Calculated properties

HSE06 at r²SCAN's lattice predicts that F on O's site next to a vacancy of Si in α-quartz SiO2 (P3221) (charge 0, C1 symmetry) has a F–Si bond length at the defect of 1.564 angstrom and a d(O–O) at the defect of 1.443 angstrom. r²SCAN+rVV10 gives a top Hf atom (originally bonded to 4 O and 3 Cl) carrying 4 I (the surface has 4 Cl fewer) on chlorinated monoclinic HfO2(-111), with 9.2 Cl per nm² (1.31 nm² cell) (remark: includes the strain of a crowded layer) a Bader partial charge on the hafnium atom of 2.19 e, a total Bader charge on the ligands of -2.17 e, a Δz(Hf), outward positive of 4.00 angstrom, a shortest Hf–surface bond length of 2.55 angstrom and a CN of Hf to the surface (remaining bonds, excluding ligands) of 1. HISS gives N on O's site in amorphous InGaZnO4 (cooled at 270 K/ps) (at an O site originally bonded to Ga at 1.88 Å, In at 2.08 Å, Zn at 2.28 Å, In at 2.36 Å, Fermi level at the conduction band minimum, against ½N2 and ½O2) (remark: a learned potential made the glass; not checked against measurements, and a related check on crystals missed; one site in one model) an E_f (q = -1) of 3.34 eV. RPBE//rev-vdW-DF2 predicts that a chemisorbed O atom on cyclopentadienyl-modified Ru(0001) (1.3 ligands/nm²) (1.59 nm² cell) (remark: the same calculation in rev-vdW-DF2 missed its lab check on clean surfaces) has a formation energy referenced to gas-phase H2O and H2 of -0.14 eV. HSE06 (partly with r²SCAN force constants) + T-matrix and Boltzmann transport gives the point defect In_Al in AlSb (neutral, 1e20 defects/cm³) (remark: the same calculation in r2SCAN missed its lab check) an average phonon-defect scattering rate at 0.5 THz of 0.041 ns⁻¹, an average phonon-defect scattering rate at 1 THz of 1.5 ns⁻¹, an average phonon-defect scattering rate at 1.5 THz of 75 ns⁻¹, an average phonon-defect scattering rate at 2 THz of 51 ns⁻¹ and an average phonon-defect scattering rate at 3 THz of 27 ns⁻¹. binary-encounter-Bethe (BEB) theory on Hartree-Fock orbitals with an ωB97M-V threshold gives gaseous Mo(O)EtCl (name: chloro(ethyl)oxomolybdenum) (remark: not checked against measurements; Hartree-Fock's electronic state may differ from DFT's; a ground state's spin is unsure) an electron-impact total ionization cross section (TICS) at 50 eV of 13.4 Å², an electron-impact total ionization cross section (TICS) at 70 eV of 14.3 Å², an electron-impact total ionization cross section (TICS) at 100 eV of 14.1 Å², an electron-impact total ionization cross section (TICS) at 200 eV of 11.3 Å², an electron-impact total ionization cross section (TICS) at 500 eV of 6.73 Å² and an electron-impact total ionization cross section (TICS) at 1000 eV of 4.10 Å². r²SCAN ΔSCF on r²SCAN+rVV10 geometries gives a surface O atom (bonded to H and Al, and to W of the adsorbate; 0.6 Å below the adsorbate-free surface's top heavy atom) beside reacted W(NtBu)2(NMe2)2 (turned into C12H31N4W (with H from the slab, on O)) on Al2O3 (amorphous, 7.2 surface OH per nm²) (coverage 0.45 per nm²) (remark: its lab check passed, but had no case like this; one small patch, and a learned potential made the glass; the surface is metastable, as it has a lower form; other products may be lower) an O 1s core-level binding energy (CLBE, from the surface's pre-adsorption vacuum level, aligned to one measured peak) of 537.14 eV, a ΔEB(O 1s) relative to the substrate line of 1.11 eV, a ΔBE_initial(O 1s) vs. substrate peak of 0.83 eV and a relaxation contribution to the O 1s chemical shift with respect to the substrate peak of 0.28 eV. rev-vdW-DF2//r²SCAN+rVV10 predicts that pyridine adsorbed on Si(100)-(2×1), with one Cl on each dimer atom (coverage 0.85 per nm², intact) (remark: not checked against measurements) has an energy of adsorption, negative when adsorption is favorable of -0.27 eV.